InGaZnO4 (R3m) with Ti on 25% of the Ga sites (3.1×10²¹ cm⁻³), crystal with Ga and Zn in separate layers, periodic array of neutral dopants, at the undoped r2SCAN lattice, no spin-orbit coupling by TASK on r²SCAN geometries (remark: not checked against measurements; dopant states pin the Fermi level, so the carrier count is an estimate) -> rigid-band Fermi level above the CBM of the pristine host at the same electron density 1.167 eV, DOS(EF) of the pristine host under equivalent rigid-band electron doping 2e+21 per eV per cm³
(2×1)-O/Mo(110) with 1/2 ML of O at 3-fold sites, reaction RuO4 → RuO3* + O*, 1.12 nm² supercell by r²SCAN+rVV10 (remark: this method missed its lab check on barriers; a higher saddle may lie on the way; includes a rearrangement of the surface; other bonds change too; the adsorbed molecule has a nearly broken bond) -> activation barrier relative to the adsorbed state 0.41 eV
carbon (C) in Fd-3m, Au substitutional (Au_C) by r²SCAN with HSE06 band edges -> 0–0 transition energy for electron capture starting from charge state +1 3.44 eV, Franck–Condon relaxation energy on electron trapping by the +1 charge state 0.13 eV, average phonon energy for electron capture in charge state +1 116 meV, HR factor S, lower limit (e⁻ capture, charge state +1) 1.1, classical barrier for electron capture by multiphonon emission at a center of charge +1 20.82 eV, PL FWHM (300 K, electron capture, initial charge +1) 0.29 eV
free pair of neutral manganese and indium atoms, most stable electronic state found, E = 0 for the dissociated atoms by scalar-relativistic Hartree-Fock (remark: not checked against measurements) -> energy relative to the separated atoms at R = 0.7 Å 603.2 eV, energy relative to the separated atoms at R = 0.8 Å 367.5 eV, energy relative to the separated atoms at R = 0.9 Å 237.7 eV, energy relative to the separated atoms at R = 1 Å 158.8 eV, energy relative to the separated atoms at R = 1.1 Å 107.6 eV, energy relative to the separated atoms at R = 1.2 Å 73.37 eV
three-coordinated Si bonded to one Ge, one O and one Si near the interface of HfO₂/SiO₂ on Si₀.₇₅Ge₀.₂₅(001) biaxially strained to Si, 0.6 Å into the Si0.75Ge0.25 from interface 1, the upper (001) face of Si0.75Ge0.25 against SiO2, total charge 0, reaction: Si• + H2 → Si-H + H by r²SCAN (remark: one path at one site in one model; the released atom ends up bonded, not free; the same calculation in HSE06 missed its lab check) -> forward reaction barrier 0.81 eV
lithium- and niobium-codoped wurtzite GaN, with 8.33% and 8.33% of cation sites occupied, respectively, zero pressure, single Ga₄₀Li₄Nb₄N₄₈ SQS realization, uniform (no nucleation or domain walls) switching through the layered hexagonal structure by r²SCAN+rVV10 (remark: not checked against measurements) -> energy barrier for polarization reversal 269.7 meV per formula unit, total energy change on polarization reversal with the dopant configuration frozen -6.3 meV per formula unit, switched charge density along c divided by two (Ps) 123.2 μC/cm2
an O vacancy near the interface of amorphous Al2O3 on amorphous InGaZnO4, 0.4 Å into the amorphous Al2O3 from interface 2, total charge +1, reaction: H in the O vacancy → the vacancy + H on a nearby anion by r²SCAN + transition-state theory with a kT/h prefactor (remark: one path at one site in one model; the products have a lower arrangement; not checked against measurements) -> log10 kr (s⁻¹, ZPE-corrected, T = 125 °C) 8.5, log10 kr (s⁻¹, ZPE-corrected, T = 400 °C) 10.5
elemental rhodium (Rh) in Fm-3m, free-standing (110) slab, 0.67 nm thick,, 5-atomic-layer slab, ordered F adsorption on the top side at a coverage of 9.8 × 10¹⁴ atoms/cm² by r²SCAN (remark: magnetic here, unlike the bulk, perhaps spuriously; functionals differ widely on its moments) -> density of states at the Fermi energy per conductor atom 1.39 states/(eV atom)
reaction SiHI(g) + e⁻ → SiH⁺(g) + I⁻(g) + e⁻ by PBE0-D3(BJ)//ωB97X-D3(BJ) (remark: not checked against measurements) -> thermodynamic threshold (T = 0 K) 8.16 eV
Si–Si bond cleavage in the SiGe cluster model Si(GeH₃)₂(OH)-SiH₃ by F⁻ in aqueous solution, 3 additional explicit water molecules, 1 M etchant, associative mechanism by ωB97M-V/SMD//B3LYP-D4 (remark: this method missed its lab check; in ωB97M-V/SMD it lies below a neighboring minimum, so is no barrier from that side) -> Gibbs free energy change at 25 °C from the isolated reactants to the third transition state (transfer of hydrogen) 50.4 kJ mol⁻¹
extra O atom at an interstitial site near the SiO₂/Si₃N₄ interface, host a-Si₃N₄, depth from interface 1: 0.5 Å, bonded neighbors: 2 Si at q = +1, 2 Si at q = -2 by HSE06 (remark: one site in one model; the defect moves or rebonds away from this site; its depth differs with its charge; this method missed its lab check) -> 14N isotropic hyperfine interaction at the main spin-bearing atom, charge state -1 29.2 MHz
thermal ALD of RuSi on Ru/Si-terminated CsCl-type RuSi(110) from RuCp2, then SiH3Cl, doses: 10 Pa for 2 s then 100 Pa for 10 s, with 5 s purges by a mean-field microkinetic model on optB88-vdW//rev-vdW-DF2 (worse than guessing on published processes) (remark: this model missed its lab check; growth from the precursor alone may be false; the model has no sink for the precursor's carbon, so any that stays limits growth; some by-products' volatility is assumed; saturation is unsure, as dense layers rebuild the surface; no growth of RuSi, with solid SiC favoured; that may be false, as this functional puts deposition too far uphill; not yet steady) -> net growth per cycle (GPC) of Ru at 300 °C 0.00 atoms/nm², net growth per cycle (GPC) of Si at 300 °C 0.0075 atoms/nm²
epitaxial Nb strained to the in-plane lattice of Re(0001) by RPBE (remark: the same calculation in r2SCAN+rVV10 missed its lab check on wetting; a layer relaxed to another structure in this method) -> layer-resolved formation energy per atom, ML 2, relative to unstrained bulk metal 0.27 eV, layer-resolved formation energy per atom, ML 3, relative to unstrained bulk metal 0.26 eV
aqueous oxidation of the Ge-Ge bond of Ge(SiH3)2(OH)-GeH3 (a cluster model of SiGe) by HO2⁻, oxidation by a one-step mechanism, 1 mol dm⁻³ etchant, 3 explicit water molecules added by LC-ωPBE-D3(BJ)/SMD//B3LYP-D4 (remark: this method missed its lab check) -> G(reactant complex) − G(separated reactants) at 25 °C 9.6 kJ mol⁻¹, Gibbs energy of the transition state relative to the separated reactants (2 Ge-O bonds form, Ge-Ge breaks, O-O breaks and H transfer, 25 °C) 105.7 kJ/mol, relative Gibbs energy of the post-reaction complex (25 °C, separated reactants as zero) -343.5 kJ mol⁻¹
non-crystalline Si₃N₄ with 4.3 surface NH₂ and 4.3 surface NH per square nanometer, reaction N-H* + Ru(EtCp)2 → N-Ru(EtCp)* + EtCpH (Ru(EtCp)2 = bis(ethylcyclopentadienyl)ruthenium) at a full inhibitor layer of acetylacetone (enol) (bound by Hacac + NH2* → C5H7O2* + NH3; 3.4 per nm²), supercell area 1.16 nm², p_gas = 10 Pa by transition-state theory on optB88-vdW//r²SCAN+rVV10 (remark: not checked against measurements; from a constrained structure, not a true saddle; its edge-sharing tetrahedra may be unusually reactive; one patch of a glass that a learned potential made; the final products' energy is unknown; the slab has a lower form; with estimated vibrations) -> log₁₀ of the net reaction rate per surface site (s⁻¹) at 150 °C, side reactions ignored -65.5, log₁₀ of the net reaction rate per surface site (s⁻¹) at 250 °C, side reactions ignored -53.2, log₁₀ of the net reaction rate per surface site (s⁻¹) at 350 °C, side reactions ignored -44.9
GaN(10-10), with one F on each top Ga and one H on each top N, etch step *GaF + *N + HF(g) + H2O(g) → *GaF-F + *N-H + H2O(g) (HF splitting its H-F bond over GaF and N, with H2O as the proton's relay), 0.99 nm² surface cell by transition-state theory on HSE06-D3(BJ)//r²SCAN+rVV10 (remark: not checked against measurements) -> log10 of the surface reaction rate constant in s⁻¹ at 25 °C, from the adsorbed state -29.8, log10 of the surface reaction rate constant in s⁻¹ at 250 °C, from the adsorbed state -12.3, log10 of the surface reaction rate constant in s⁻¹ at 600 °C, from the adsorbed state -3.0
free pair of neutral aluminum and hafnium atoms, lowest state found, head-on (180° c.m. scattering), c.m. energies by scalar-relativistic r²SCAN (remark: not checked against measurements; lacks spin-orbit coupling, which matters here) -> distance of closest approach at 1 eV 1.982 angstrom, distance of closest approach at 3 eV 1.827 angstrom, distance of closest approach at 10 eV 1.576 angstrom, distance of closest approach at 30 eV 1.314 angstrom, distance of closest approach at 100 eV 1.030 angstrom
bare Cu(111), reaction C5H9O2* + H2O → tBuCOOH + OH* at a full inhibitor layer of pivalic acid (bound by tBuCOOH → C5H9O2* + ½ H2; 3.4 per nm²), 1.48 nm² cell by rev-vdW-DF2//r²SCAN+rVV10 (remark: r2SCAN+rVV10 missed its lab check on layers' densities and losses) -> energy of the adsorbed products relative to the separated reactants -0.25 eV, ΔE_rxn (separated reactants → separated products) 0.51 eV, energy required to desorb the gaseous product 0.76 eV
N on O's site in amorphous Ga-Zn oxide (Ga:Zn = 2:1), at an O site originally bonded to Ga at 1.86 Å, Ga at 1.92 Å, Ga at 2.02 Å by HISS (remark: a learned potential made the glass; not checked against measurements, and a related check on crystals missed; one site in one model; includes a lasting rearrangement of the glass) -> (+1/-1) level's depth below the conduction band minimum 1.92 eV, (+1/-1) level relative to the valence band maximum 1.78 eV
the reaction Ir(acac)(CO)2* + O* → Ir(CO)2* + CH3C(O)2CHC(CH3)O* on Ir(111), acac: acetylacetonate by optB88-vdW//rev-vdW-DF2 (remark: the same calculation in rev-vdW-DF2 missed its lab check; the path may rise further; only an estimate, as no saddle converged) -> barrier height from the separately adsorbed reactants 1.96 eV
Ni in place of one Si atom 6.1 Å below the Si-terminated CoSi2(111) surface by rev-vdW-DF2 -> h_Ni above the clean-surface top atomic plane -6.11 angstrom, Ni off-centering distance 0.02 angstrom, nearest-neighbor Ni–Co distance 2.32 angstrom, nearest-neighbor Ni–Si distance 2.66 angstrom, Ni Bader charge -0.02 e, Δr_max (host atoms) 0.05 angstrom
surface reaction CH₃C(C)CHC(CH₂)CH₂(ads) + O(ads) → CH₃C(C)CC(CH₂)CH₂(ads) + OH(ads) on Ru(10-15) by harmonic transition-state theory on r²SCAN+rVV10//rev-vdW-DF2 (remark: the same calculation in rev-vdW-DF2 missed its lab check on barriers) -> lg(kf/s⁻¹) at 200 °C, site-normalised, unit coverages -3.5, lg(kf/s⁻¹) at 300 °C, site-normalised, unit coverages -0.5, lg(kf/s⁻¹) at 400 °C, site-normalised, unit coverages 1.6, log10 kb (s⁻¹ per site, unit coverages) at 300 °C 2.6
monoclinic hafnium(IV) oxide in P2₁/c, complex of an interstitial H atom and an interstitial H atom (Hᵢ–Hᵢ), net spin moment: 0 μB for charge +2, 1 μB for charge +1 by HISS (remark: one charge is never the lowest (negative U); the pair isn't bound at some charges; such values missed their lab check) -> relaxation energy in charge state +2, from the equilibrium geometry of charge state +1 1.11 eV, Huang–Rhys factor in charge state +2, starting from the geometry of charge state +1 27, effective harmonic phonon energy of the q = +2 potential energy curve in the +2/+1 configuration coordinate diagram 34 meV, effective harmonic phonon energy of the q = +1 potential energy curve in the +2/+1 configuration coordinate diagram 31 meV
α-quartz silicon(IV) oxide in P3₂21, interstitial Au atom (Auᵢ), charge +2, spin 1/2, about C2 symmetry, nucleus: O with 2 Si at 1.62 to 1.66 Å, 2.58 Å from the atom with the most spin, mean of 2 alike by PBEsol on HSE06 geometries -> isotropic part of the ¹⁷O hyperfine tensor -21.6 MHz, b(¹⁷O) in A∥ = a + 2b -6.99 MHz, ¹⁷O quadrupolar coupling constant CQ -4.75 MHz, atomic spin population (Voronoi partitioning) 0.043 electrons
the gas-phase ion-pair formation e⁻ + ZnMe(vinyl) → ZnMe⁺ + C2H3⁻ + e⁻ by ωB97M-V//ωB97X-D3(BJ) (remark: not checked against measurements) -> thermodynamic threshold (T = 0 K) 10.05 eV
ordered Hf₀.₅Zr₀.₅O₂ in Pc, complex of a W-on-Hf substitution and an interstitial H atom (W_Hf–Hᵢ), ordered alloy, lowest-energy configuration for each charge state by r²SCAN (remark: the supercell may bias an open shell's anisotropy; not checked against measurements) -> ∂E^f/∂ε_biax, (001) plane, tensile ε > 0, q = +1, EF = VBM 17 meV/%, strain derivative of the defect formation energy under uniaxial tension along [100], charge state +1, Fermi level at the VBM -11 meV/%
zinc monoxide (ZnO) in P6₃mc, wurtzite, (11-22)[-1-123] shear, all other stress components relaxed by r²SCAN -> volume strain εV under 21% applied shear strain -2.6 %, volume strain εV under 24.5% applied shear strain -3.7 %, volume strain εV under 26.2% applied shear strain -4.2 %, volume strain εV under 28% applied shear strain -4.9 %
perovskite GdScO3, (001) film at +2% biaxial strain, space group P21/m, pseudocubic axes a ≤ b, single domain at 0 K and fixed strain by LDA (remark: not checked against measurements) -> cross-plane relative permittivity εr from the D–E chord between ±1 MV/cm 21.2, induced out-of-plane polarisation at a field of 1 MV/cm 1.79 μC/cm2, ESD (1 MV/cm, field normal to film) 0.89 J/cm³
oxygen vacancy in amorphous In–Ga–O (In:Ga = 3:1), 180-atom model no. 2, EF = E_CBM, chemical potential from ½O₂ by HSE06 (relaxed in HSE06) (remark: a learned potential made the glass; not checked against measurements) -> E_f + Em (lowest formation energy, long-range migration barrier), q = +2 3.16 eV
4H-carborundum in P6₃mc, Li-on-C substitution (Li_C), at the 2a Wyckoff position with 4 Si nearest neighbours, average distance 1.89 Å by DD-RSH-CAM (remark: a further charge may be stable) -> highest stable charge q 3 e, lowest value of q among the stable charge states -1 e
entrance-channel complex of the gas-phase AlCl₃ + SiH₃ → AlCl₂ + SiH₃Cl abstraction, S = 1/2 by ωB97X-D3(BJ) -> r(Al–Cl) of the scissile bond 2.09 angstrom, Mayer bond order (MBO) of the Al–Cl bond cleaved during the reaction 1.18, Si–Cl distance (bond formed in the reaction) 3.59 angstrom, Mayer bond order for the silicon–chlorine bond established in the course of the reaction 0.04
dissociation of Ru(NH₂)₂⁺ into Ru(NH₂)⁺ and NH₂ in the gas phase by ωB97M-V//ωB97X-D3(BJ) (remark: not checked against measurements) -> energy of dissociation at 0 K 3.07 eV